| Formula | Symmetry | Case | Theory | Remark | Result |
|---|---|---|---|---|---|
| Ga2O3 (amorphous) | - | Ga atom (neighbours O at 1.79, 1.85, 1.90 and 1.93 Å; nearest metal Ga at 2.71 Å; 3.42 Å from the defect) at an O vacancy (charge +2; the missing O was bonded to 3 Ga; nearest metals Ga at 1.8 Å, Ga at 2.2 Å, Ga at 2.4 Å, Ga at 2.4 Å and Ga at 3.2 Å) | r²SCAN ΔSCF | not checked against measurements; a learned potential made the glass; includes a lasting rearrangement of the glass; without the cell's charged background, about 0.2 eV higher per unit of positive charge | core-level Ga 2p binding-energy shift (relative to its element's mean in the defect-free film) 0.39 eV |
| amorphous InGaZnO4 | - | Ga atom (with a share of the trapped electrons; neighbours O at 1.88, 1.99, 2.09 and 2.11 Å; nearest metal Zn at 2.41 Å; 4.67 Å from the defect) at interstitial H (charge -1; as a hydroxyl; nearest metals Zn at 2.5 Å, Zn at 2.6 Å, In at 2.6 Å, In at 2.8 Å and Ga at 2.9 Å) | r²SCAN ΔSCF | not checked against measurements; a learned potential made the glass; metals trap two of the electrons, and in HSE06 such forms are almost never as stable as charge +1; includes a lasting rearrangement of the glass; without the cell's charged background, about 0.2 eV higher per unit of positive charge | core-level Ga 2p binding-energy shift (relative to its element's mean in the defect-free film) -0.58 eV |
| amorphous InGaZnO_x (In/Ga/Zn molar ratio 1/3/2) | - | nearest metal to an H on metal at interstitial H (charge -1) | r²SCAN ΔSCF | not checked against measurements; a learned potential made the glass; without the cell's charged background, about 0.2 eV higher per unit of positive charge; some sites include a lasting rearrangement of the glass; most sites probably have a lower form | core-level Ga 2p binding-energy shift (relative to its element's mean in the defect-free film, mean over 6 sites where that is Ga) -0.31 eV; core-level Ga 2p binding-energy shift (relative to its element's mean in the defect-free film, lowest of 6 sites where that is Ga) -0.72 eV; core-level Ga 2p binding-energy shift (relative to its element's mean in the defect-free film, highest of 6 sites where that is Ga) 0.09 eV; core-level Ga 2p binding-energy shift (relative to its element's mean in the defect-free film, mean over the 3 sites where it's bonded to 3 O and 1 H) -0.38 eV; core-level Ga 2p binding-energy shift (relative to its element's mean in the defect-free film, mean over the 3 sites where it's bonded to 4 O and 1 H) -0.23 eV; core-level In 3d binding-energy shift (relative to its element's mean in the defect-free film, mean over 4 sites where that is In) -0.11 eV |
| amorphous In-Ga-Zn oxide (In:Ga:Zn = 1:1:2) | - | Ga atom (neighbours O at 1.82, 1.83 and 1.85 Å; H at 1.67 Å; nearest metal Zn at 2.97 Å; 1.67 Å from the defect) at an O vacancy holding one H (charge -1; as H on metal; the missing O was bonded to 1 Ga and 2 Zn; nearest metals Ga at 1.8 Å, Zn at 2.0 Å, Zn at 2.6 Å, Zn at 3.2 Å and Zn at 3.7 Å) | HSE06 ΔSCF on r²SCAN geometries | not checked against measurements; a learned potential made the glass; it may ionize in a larger cell; metals trap two of the electrons, and in HSE06 such forms are almost never as stable as charge +1; includes a lasting rearrangement of the glass; without the cell's charged background, about 0.2 eV higher per unit of positive charge | core-level Ga 2p binding-energy shift (relative to its element's mean in the defect-free film) 0.39 eV |
| wurtzite gallium(III) nitride | P6_3mc | complex formed by nitrogen-site fluorine and nitrogen-site fluorine, charge +2, atom: Ga with 2 N at 1.92 to 1.93 Å, 1 F at 2.03 Å and 1 Ga at 2.45 Å, 1.6 Å from the defect | r²SCAN ΔSCF | such values missed their lab check, which had only other elements | core-level Ga 2p binding-energy shift (relative to the perfect crystal) 1.02 eV; initial-state part of the Ga 2p shift (relative to the perfect crystal) 1.26 eV; final-state (screening) part of the Ga 2p shift (relative to the perfect crystal) -0.24 eV |
| amorphous InGaZnO_x (In/Ga/Zn molar ratio 2/3/1) | - | Ga atom (neighbours O at 1.84, 1.86, 1.89 and 1.95 Å; nearest metal Zn at 2.83 Å), melt-quench model no. 2, without defects | LAK ΔSCF on r²SCAN geometries | not checked against measurements; a learned potential made the glass | core-level Ga 2p binding-energy shift (relative to its element's mean in the defect-free film) 0.48 eV |
| amorphous InGaZnO_x (In/Ga/Zn molar ratio 3/1/2) | - | Ga atom (with a share of the trapped electrons; neighbours O at 1.86, 1.88 and 1.97 Å; nearest metal In at 2.61 Å; 4.73 Å from the defect) at interstitial H (charge -1; as a hydroxyl; nearest metals In at 2.3 Å, In at 2.4 Å, In at 2.4 Å, In at 2.8 Å and In at 2.9 Å) | r²SCAN ΔSCF | not checked against measurements; a learned potential made the glass; it may ionize in a larger cell; metals trap two of the electrons, and in HSE06 such forms are almost never as stable as charge +1; without the cell's charged background, about 0.2 eV higher per unit of positive charge | core-level Ga 2p binding-energy shift (relative to its element's mean in the defect-free film) -0.48 eV |